InTl2 [I4/mmm] | SevenNet-l3i5 (machine-learned potential) | formation energy per atom: 0.00 eV atom⁻¹
OsCu5 [Cmmm], on the lattice of OsPt5 | DFT-PBEsol | calculated energy gap: 0.00 eV